{"compound": "monoclinic CaMg3Ni2H8", "space_group": "C2/c", "method": "r²SCAN+rVV10, without spin-orbit coupling", "average electron effective mass [m0]": 1.12}
{"compound": "orthorhombic RbAgTe", "space_group": "Pnma", "method": "DFT-r2SCAN", "average electron effective mass [m0]": 0.14}
{"compound": "orthorhombic BiCdO2Br", "space_group": "Cmcm", "method": "r²SCAN+D4", "average electron effective mass [m0]": 0.54}
{"compound": "monoclinic AgNO3·H2O", "space_group": "C2", "method": "DFT-r2SCAN", "average electron effective mass [m0]": 1.07}
{"compound": "beta-InSe", "space_group": "P63/mmc", "method": "r²SCAN+rVV10", "average electron effective mass [m0]": 0.13, "experimental value": "InSe (phase not stated): electron mass = 0.143 m_e"}
{"compound": "tetragonal LuOBr", "space_group": "P4/nmm", "method": "DFT-r2SCAN", "average electron effective mass [m0]": 0.54}
{"compound": "GaAs", "method": "DFT-r2SCAN", "average electron effective mass [m0]": 0.06, "experimental value": "electron mass = 0.068 m_e (zincblende, 300 K)"}
{"compound": "orthorhombic CsKAsP2", "space_group": "Fmmm", "method": "DFT-r2SCAN", "average electron effective mass [m0]": 0.83}
{"compound": "trigonal Tl3Bi2I9", "space_group": "P-3m1", "method": "r²SCAN+rVV10", "average electron effective mass [m0]": 0.28}
{"compound": "rhombohedral MgZnO2", "space_group": "R-3m", "method": "DFT-r2SCAN", "average electron effective mass [m0]": 0.31}
{"compound": "orthorhombic BiBr3", "space_group": "Pnnm", "method": "r²SCAN+D4", "average electron effective mass [m0]": 0.85}
{"compound": "Cr5O12", "space_group": "R-3", "method": "r²SCAN+U", "average electron effective mass [m0]": 8.62}
{"compound": "orthorhombic ScSI", "space_group": "Pmmn", "method": "r²SCAN+D4", "average electron effective mass [m0]": 1.95}
{"compound": "tetragonal Ba2HfSnO6", "space_group": "I4/mmm", "method": "DFT-r2SCAN", "average electron effective mass [m0]": 0.48}
{"compound": "monoclinic TaSbO4", "space_group": "C2/c", "method": "DFT-r2SCAN", "average electron effective mass [m0]": 2.06}
{"compound": "trigonal SbAsTe3", "space_group": "P-3m1", "method": "DFT-r2SCAN", "average electron effective mass [m0]": 0.14}